Simulation summary

K6S2Se (space group I4/mmm)
functional: DD-RSH-CAM
computed energy gap: 4.50 eV

rhombohedral AlBiSbInO₆ (space group R3, #146), at 2 gigapascals
functional: evGW@r2SCAN
computed energy gap: 4.58 eV

tetragonal Ti₂VCN₂ (space group I4/mmm, #139), cell parameters taken from Ti₂HfCN₂
functional: DFT-PBEsol
computed energy gap: 0.00 eV

trigonal Sn₃SSe₃Te₂ (space group P3m1, #156), cell parameters taken from Pt₃SSe₃Te₂
functional: rVV10
computed energy gap: 0.00 eV

famatinite-type Cu₃AsSe₄, +4.5% shear, axes [110] and [001]
functional: DFT-PBEsol
computed energy gap: 0.00 eV
observed: unstrained Cu3AsSe4 (I-42m): band gap 0.88 eV (298 K)

monoclinic potassium sodium thallium iodide (KNaTl₂I₄) (space group P2/m, #10), ε_[100] = +1.5%, uniaxial
functional: revM11
computed energy gap: 7.67 eV

monoclinic La₃NOSe₂ (space group C2/m, #12)
functional: DFT-HSE06
computed energy gap: 2.69 eV

monoclinic N₂S₃O₂ (space group C2/c, #15), at 2 gigapascals
functional: r2SCAN+D3(BJ)-ATM
computed energy gap: 1.40 eV

tetragonal molybdenum chromium nitride (MoCrN) (space group P4/nmm, #129), cell parameters taken from NbCrN
functional: DFT-HSE06
computed energy gap: 0.00 eV

cubic intermetallic Ta₃Ru (space group Pm3̄n, #223), cell parameters taken from Mo₃Ru
functional: DFT-HSE06
computed energy gap: 0.00 eV

wurtzite BeO (space group P63mc)
functional: GW (G0W0 from HSE06)
computed energy gap: 11.04 eV
observed: band gap 10.5 eV (300 K, average over anisotropy)

trigonal TaWSi₂C₄ (space group P3m1, #156)
functional: BLYP
computed energy gap: 0.00 eV

cubic intermetallic ScHfIrCu (space group F4̄3m, #216)
functional: DFT-r2SCAN
computed energy gap: 0.00 eV

tetragonal lead indium tantalate (Pb₂InTaO₆) (space group P4/mmm, #123)
functional: DFT (LDA)
computed energy gap: 1.46 eV

tetragonal ordered Ga₀.₂Al₀.₈N (space group I4̄, #82)
functional: DFT-HSE06
computed energy gap: 4.59 eV

tetragonal intermetallic Pd₂InHf (space group P4/mmm, #123)
functional: DFT (LDA)
computed energy gap: 0.00 eV
observed: Pd2InHf (Heusler, Fm-3m): band gap 0 eV (a metal, no gap)